Formula & Method & Volume [A^3/atom] \\
\hline
ullmannite-type PdSbS & DFT-r2SCAN & 20 \\